DFT results

r2SCAN gives the potassium copper arsenide K3Cu3As2 (R-3m) a bulk modulus of 27 GPa.
r2SCAN gives Ta3GaC2 (P63/mmc) a bulk modulus of 244 GPa.
r2SCAN gives the hafnium oxide Hf2O (Pnnm) a bulk modulus of 183 GPa.
r2SCAN gives the scandium gallium oxide Sc4Ga4O11 (P1) a bulk modulus of 136 GPa.
r²SCAN+rVV10 predicts that La3GaTe6 (Cmc21) has a bulk modulus of 40 GPa.
r2SCAN gives TlV3O9 (C2/c) a bulk modulus of 27 GPa.
r2SCAN predicts that the scandium nickel silicide Sc3Ni4Si4 (Immm) has a bulk modulus of 151 GPa.
r2SCAN predicts that ScCu6Si2 (P4/mmm) has a bulk modulus of 140 GPa.